First-principles data

When the isolated neutral Ni–Os diatomic system (lowest-energy state found, μ > 0 for Os(δ+) polarity) is calculated with scalar-relativistic r2SCAN, the dipole moment function μ(R) at R = 1.4 Å is 0.45 D, the dipole moment function μ(R) at R = 1.5 Å is 0.42 D, the dipole moment function μ(R) at R = 1.6 Å is 0.07 D, the dipole moment function μ(R) at R = 1.8 Å is -0.56 D and the dipole moment function μ(R) at R = 2 Å is -0.96 D.
We ran scalar-relativistic r2SCAN on the isolated neutral Li–Ne diatomic system (lowest-energy state found, μ > 0 for Ne(δ+) polarity) and found that its dipole moment function μ(R) at R = 1.2 Å is 2.67 D, its dipole moment function μ(R) at R = 1.3 Å is 2.70 D, its dipole moment function μ(R) at R = 1.4 Å is 2.71 D, its dipole moment function μ(R) at R = 1.5 Å is 2.69 D, its dipole moment function μ(R) at R = 1.6 Å is 2.65 D and its dipole moment function μ(R) at R = 1.8 Å is 2.48 D.
We ran PBE0-D3(BJ) on gaseous SeCl(NCO) and found that its total dipole moment is 1.65 D, its highest occupied molecular orbital (HOMO) energy is -6.94 eV, its calculated HOMO-LUMO separation is 4.27 eV, its ZPE correction to the electronic energy is 37.6 kJ mol⁻¹, its entropy at 298 K and standard pressure is 346 J/(mol K) and its harmonic wavenumber of the most intense infrared absorption is 2338 cm⁻¹.
We ran PBE0-D3(BJ) on gaseous SiI3OCH(CH2N(CH3)2)(CH3) and found that its permanent electric dipole moment is 3.49 D, its highest occupied molecular orbital energy is -6.62 eV, its calculated HOMO/LUMO gap, ΔE(H-L) is 4.88 eV, its zero-point correction is 463.0 kJ mol⁻¹ and its entropy S°(T) at T = 298 K is 548 J/(mol K).
We ran PBE0-D3(BJ) on gaseous CH2CCH2 and found that its permanent electric dipole moment is 0.00 D, its highest occupied molecular orbital energy is -7.74 eV, its calculated HOMO/LUMO gap, ΔE(H-L) is 7.66 eV, its zero-point correction is 144.9 kJ mol⁻¹ and its entropy S°(T) at T = 298 K is 242 J/(mol K).
When gaseous Cr(CO)5(NH3) is calculated with PBE0-D3(BJ), the total dipole moment is 5.87 D, the highest occupied molecular orbital (HOMO) energy is -6.40 eV, the calculated HOMO-LUMO separation is 4.56 eV, the ZPE correction to the electronic energy is 216.2 kJ mol⁻¹, the entropy at 298 K and standard pressure is 476 J/(mol K) and the harmonic wavenumber of the most intense infrared absorption is 2055 cm⁻¹.
We ran scalar-relativistic r2SCAN on an isolated pair of neutral Li and Ba atoms (lowest electronic state found, positive if the Ba end is positive) and found that its dipole moment function μ(R) at R = 0.1 Å is 0.30 D, its dipole moment function μ(R) at R = 0.125 Å is 0.78 D, its dipole moment function μ(R) at R = 0.15 Å is 1.18 D, its dipole moment function μ(R) at R = 0.2 Å is 1.46 D, its dipole moment function μ(R) at R = 0.25 Å is 1.55 D and its dipole moment function μ(R) at R = 0.3 Å is 1.69 D.
When the isolated neutral V–Cu diatomic system (lowest-energy state found, μ > 0 for Cu(δ+) polarity) is calculated with scalar-relativistic r2SCAN, the dipole moment function μ(R) at R = 0.5 Å is -2.65 D, the dipole moment function μ(R) at R = 0.6 Å is -2.71 D, the dipole moment function μ(R) at R = 0.7 Å is -3.54 D, the dipole moment function μ(R) at R = 0.8 Å is -4.11 D, the dipole moment function μ(R) at R = 0.9 Å is -4.53 D and the dipole moment function μ(R) at R = 1 Å is -4.74 D.
When gaseous TaCl4(NC4H8) (name: tetrachloro(pyrrolidino)tantalum) is calculated with ωB97M-V without VV10//ωB97X-D3(BJ), the total dipole moment is 5.06 D.
We ran PBE0-D3(BJ) on gaseous CuCp(C2H4) and found that its total dipole moment is 2.05 D, its highest occupied molecular orbital (HOMO) energy is -5.83 eV, its calculated HOMO-LUMO separation is 5.08 eV, its ZPE correction to the electronic energy is 359.5 kJ mol⁻¹, its entropy at 298 K and standard pressure is 388 J/(mol K) and its harmonic wavenumber of the most intense infrared absorption is 790 cm⁻¹.
When gaseous GeCl3(OEt) is calculated with PBE0-D3(BJ), the total dipole moment is 1.93 D, the highest occupied molecular orbital (HOMO) energy is -8.81 eV, the calculated HOMO-LUMO separation is 6.96 eV, the ZPE correction to the electronic energy is 197.0 kJ mol⁻¹, the entropy at 298 K and standard pressure is 424 J/(mol K) and the harmonic wavenumber of the most intense infrared absorption is 1090 cm⁻¹.
We ran scalar-relativistic r2SCAN on the isolated neutral Sn–Pt diatomic system (lowest-energy state found, μ > 0 for Pt(δ+) polarity) and found that its dipole moment function μ(R) at R = 0.9 Å is -1.25 D, its dipole moment function μ(R) at R = 1 Å is -0.69 D, its dipole moment function μ(R) at R = 1.1 Å is -0.53 D, its dipole moment function μ(R) at R = 1.2 Å is -0.21 D, its dipole moment function μ(R) at R = 1.3 Å is -0.18 D and its dipole moment function μ(R) at R = 1.4 Å is -1.19 D.
When gaseous SiMe3(SH) is calculated with PBE0-D3(BJ), the total dipole moment is 1.84 D, the highest occupied molecular orbital (HOMO) energy is -7.05 eV, the calculated HOMO-LUMO separation is 6.68 eV, the ZPE correction to the electronic energy is 316.0 kJ mol⁻¹, the entropy at 298 K and standard pressure is 384 J/(mol K) and the harmonic wavenumber of the most intense infrared absorption is 862 cm⁻¹.
When an isolated pair of neutral Be and Y atoms (lowest electronic state found, positive if the Y end is positive) is calculated with scalar-relativistic r2SCAN, the dipole moment function μ(R) at R = 0.8 Å is 3.68 D, the dipole moment function μ(R) at R = 0.9 Å is 4.21 D, the dipole moment function μ(R) at R = 1 Å is 4.60 D, the dipole moment function μ(R) at R = 1.1 Å is 4.85 D, the dipole moment function μ(R) at R = 1.2 Å is 4.95 D and the dipole moment function μ(R) at R = 1.3 Å is 4.88 D.
When gaseous Y(NEtMe)3 is calculated with PBE0-D3(BJ), the total dipole moment is 3.08 D, the highest occupied molecular orbital (HOMO) energy is -5.25 eV, the calculated HOMO-LUMO separation is 4.15 eV, the ZPE correction to the electronic energy is 856.8 kJ mol⁻¹, the entropy at 298 K and standard pressure is 599 J/(mol K) and the harmonic wavenumber of the most intense infrared absorption is 2935 cm⁻¹.
When gaseous ReCl2 (name: rhenium dichloride) is calculated with ωB97M-V without VV10//ωB97X-D3(BJ), the total dipole moment is 0.00 D.
When gaseous CO is calculated with PBE0-D3(BJ), the permanent electric dipole moment is 0.12 D, the highest occupied molecular orbital energy is -10.72 eV, the calculated HOMO/LUMO gap, ΔE(H-L) is 10.01 eV, the zero-point correction is 13.4 kJ mol⁻¹ and the entropy S°(T) at T = 298 K is 198 J/(mol K).
When gaseous SiCl2(py) (py: pyridine) is calculated with PBE0-D3(BJ), the total dipole moment is 8.06 D, the highest occupied molecular orbital (HOMO) energy is -6.12 eV, the calculated HOMO-LUMO separation is 3.69 eV, the ZPE correction to the electronic energy is 248.8 kJ mol⁻¹, the entropy at 298 K and standard pressure is 400 J/(mol K) and the harmonic wavenumber of the most intense infrared absorption is 463 cm⁻¹.
When the isolated neutral N–Ti diatomic system (lowest-energy state found, μ > 0 for Ti(δ+) polarity) is calculated with scalar-relativistic r2SCAN, the dipole moment function μ(R) at R = 1.4 Å is 2.25 D.
We ran ωB97M-V without VV10//ωB97X-D3(BJ) on gaseous MeCpH (name: 1-methylcyclopentadiene) and found that its total dipole moment is 0.72 D and its mean static electronic polarizability ⟨α⟩ is 10.6 Å3.
We ran scalar-relativistic r2SCAN on an isolated pair of neutral Ta and Tl atoms (lowest electronic state found, positive if the Tl end is positive) and found that its dipole moment function μ(R) at R = 1 Å is -3.69 D, its dipole moment function μ(R) at R = 1.1 Å is -2.06 D, its dipole moment function μ(R) at R = 1.2 Å is -2.81 D, its dipole moment function μ(R) at R = 1.3 Å is -3.34 D, its dipole moment function μ(R) at R = 1.4 Å is -3.42 D and its dipole moment function μ(R) at R = 1.5 Å is -3.12 D.
We ran PBE0-D3(BJ) on gaseous WEt5 and found that its total dipole moment is 1.43 D, its highest occupied molecular orbital (HOMO) energy is -4.95 eV, its calculated HOMO-LUMO separation is 3.78 eV, its ZPE correction to the electronic energy is 847.6 kJ mol⁻¹, its entropy at 298 K and standard pressure is 580 J/(mol K) and its harmonic wavenumber of the most intense infrared absorption is 3031 cm⁻¹.
We ran PBE0-D3(BJ) on gaseous ZrMeCl3 and found that its total dipole moment is 1.32 D, its highest occupied molecular orbital (HOMO) energy is -8.56 eV, its calculated HOMO-LUMO separation is 6.29 eV, its ZPE correction to the electronic energy is 99.1 kJ mol⁻¹, its entropy at 298 K and standard pressure is 389 J/(mol K) and its harmonic wavenumber of the most intense infrared absorption is 408 cm⁻¹.
We ran scalar-relativistic r2SCAN on the isolated neutral S–Bi diatomic system (lowest-energy state found, μ > 0 for Bi(δ+) polarity) and found that its dipole moment function μ(R) at R = 0.7 Å is 0.21 D, its dipole moment function μ(R) at R = 0.8 Å is 1.43 D, its dipole moment function μ(R) at R = 0.9 Å is 1.40 D, its dipole moment function μ(R) at R = 1 Å is 0.92 D, its dipole moment function μ(R) at R = 1.1 Å is 0.37 D and its dipole moment function μ(R) at R = 1.2 Å is -0.10 D.